Calculated properties

compound  space group  system  method  result
(101) tetragonal Ir4Cu surface  I4/m  slab thickness = 12.8 Å  r²SCAN+SOC  density of states within about 0.2 eV of the Fermi level 0.888 states/eV per atom
Hf2Co6B  -  (111) surface slab, ~9 Å thick, indexed on the ordered crystal's axes, outermost Co replaced by Ir  r²SCAN  density of states within about 0.2 eV of the Fermi level 0.611 states/eV per atom; spin polarisation near the Fermi level -36.58 %; largest spin moment on one atom 1.083 μB
TiMnRuAl  F-43m  -  MS-B86bl  density of states within about 0.2 eV of the Fermi level 0.951 states/eV per atom; mean Fermi velocity 1.681 10⁵ m/s; spin polarisation near the Fermi level -96.06 %; largest spin moment on one atom 2.313 μB
Mg2Ag2In  -  (100) film, about 8 Å thick (on the ordered crystal's own axes)  PBEsol  density of states within about 0.2 eV of the Fermi level 0.396 states/eV per atom